{"formula": "antipolar Pbca phase of Hf0.5Zr0.5O2 with Zn substituted on 3.12% of the cation sites and 1.56% of the O sites vacant for charge compensation", "case": "+2% biaxial strain relative to the polar phase's (001) plane, lowest-energy orientation for this phase, one Zr16Hf15ZnO63 SQS cell", "xc": "r²SCAN+rVV10", "effective coordination number of Zn": 5.8, "average bond distance of Zn to its bonded neighbors [angstrom]": 2.162, "effective coordination number of Hf": 6.7, "average bond distance of Hf to its bonded neighbors [angstrom]": 2.139, "effective coordination number of Zr": 6.7, "average bond distance of Zr to its bonded neighbors [angstrom]": 2.160}